Simulation summary

TASK gives a two-dimensional structure of WSe2 an ionization potential of 5.16 eV. TASK predicts that a two-dimensional structure of SnPO3F in P21/c (2 layers) has an ionization potential of 6.79 eV. revTPSS gives a two-dimensional structure of Pt2SnO6 an ionization potential of 7.03 eV. r2SCAN+rVV10 gives a two-dimensional structure of CrInS3 an ionization potential of 6.58 eV. LDA predicts that a (11-20) slab of AlCaSiH in P3m1 (6.2 Å film) has an ionization potential of 4.42 eV. r2SCAN predicts that a (10-11) slab of hexagonal La2O3 (8.9 Å film) has an ionization potential of 2.38 eV. r2SCAN+D4 predicts that a two-dimensional structure of CaS2C2O6F6 in R-3 (2 layers) has an ionization potential of 8.42 eV. PBEsol predicts that the (100) surface of InGa4AsSb4 in Imm2 (8.7 Å film) has an ionization potential of 4.67 eV.